First-principles data

| crystal | symmetry | case | functional | remark | surface energy [J/m2] |
|---|---|---|---|---|---|
| Mn4AlSnC2 | P-6m2 | (11-20) surface, 7.3 Å film | HSE06 | not the ground state; doubtful: it includes the strain energy of another functional's geometry | 1.2 |